DFT results

| Compound | Space group | System | Theory | Remark | Result |
|---|---|---|---|---|---|
| B6P2AsSb3 | P3m1 | neutral Sb vacancy (site 1 of 3), 48-atom cell, from the pure elements | r²SCAN | - | formation enthalpy 4.53 eV |
| MoW2 | - | (101) surface slab, slab thickness ca. 12 Å, Miller indices {310} in the underlying cubic lattice, Ta substitution at the outermost W positions | optB86b-vdW | - | calculated VBM–CBM gap 0.00 eV |
| Li2CsH6N3 | Cmcm | Ge_N defect (5-fold site), 1 out of 12 | PBEsol+D3(BJ) | doubtful: it includes the strain energy of another functional's geometry | substitutional energy 2.74 eV |
| CdAg2SiS3Te | Cm | - | optB88-vdW | - | calculated VBM–CBM gap 0.66 eV |
| Pd7Ir | Fm-3m | - | DFT-LDA | - | electronic density of states near the Fermi level (within about 0.4 eV) 1.669 states/eV per atom |
| SnPt2Se6 | - | Pb substituting for Sn in a sheet, 1 in 4 | revTPSS | doubtful: it includes the strain energy of another functional's geometry | substitutional energy 1.13 eV |
| La2AgSi3 | P-6m2 | (11-20) surface, 6.3 Å film | HSE | doubtful: it includes the strain energy of another functional's geometry | surface formation energy 1.09 J/m2 |
| Mg2GeO4 | Fddd | V_Ge^{0} defect, 28-atom cell, chemical potentials of the pure elements | vdW-DF-cx | doubtful: it includes the strain energy of another functional's geometry | formation enthalpy 10.20 eV |